| Formula | Symmetry | Theory | Colour CIELAB (L*) | Colour CIELAB (a*) | Colour CIELAB (b*) | Colour CIELAB (C*) |
|---|---|---|---|---|---|---|
| Mg2ZrPt9 | P4/mmm | r2SCAN | 82 | -3 | -7 | 7 |
| AgCu4Sb | #216 | r2SCAN | 85 | 1 | 11 | 11 |
| Th2Ni4ZnSi3 | P-4m2 | r2SCAN | 76 | 0.00 | 1 | 1 |
| PbLi3 | #225 | r2SCAN | 47 | 54 | -33 | 64 |